{"compound": "tetragonal TaVN", "space_group": "P4/nmm, #129", "method": "r2SCAN meta-GGA", "formation energy from the elements [eV atom⁻¹]": -1.0}